We ran PBEsol + Landauer transport on S impurity at the fcc Cu Σ9 (114)[1-10] symmetric tilt GB (replacing Cu, 0.92 solute atoms per nm²) (remark: the same calculation in r2SCAN missed its lab check on pure metals' clean boundaries; a lower structure may exist; may not be converged) and found that its specific resistance added to the clean boundary's is 0.111 fΩ m², its specific resistance is 0.228 fΩ m², its mean electron reflection probability is 20.6 % and its Landauer conductance per area is 0.9017 ×10¹⁵ S/m².
We ran r²SCAN+rVV10 on methoxo(methyl)bis(methylcyclopentadienyl)hafnium adsorbed on amorphous HfO2 with 6.7 OH per nm² (1.19 nm² cell) (remark: not checked against measurements; one patch of a glass that a learned potential made) and found that its molecular adsorption energy (negative if bound) is -1.56 eV.